Calculated properties

We ran r2SCAN+rVV10 with HSE06 band edges on C49 ZrSi₂(010) on a monoclinic As₂Te₃(201) substrate (remark: this method failed a lab check: a barrier's change between two metals on one substrate) and found that its Ec − EF at the interface is 0.30 eV and its EF − Ev at the interface is 0.37 eV.